Computed values

- clean Y2O3(111) (bixbyite, space group Ia-3), F atom (in F5Mo; bonded to Mo; F-Mo 1.84 Å; one of 3 alike) of reacted MoF6 (split into F5Mo (on O and Y) and F (on Y)), θ = 0.52 nm⁻²: r2SCAN ΔSCF on r2SCAN+rVV10 geometries (remark: not checked against measurements; other products may be lower) initial-state contribution to the fluorine 1s chemical shift from fluorine bonded to molybdenum in MoF6 vapour -1.33 eV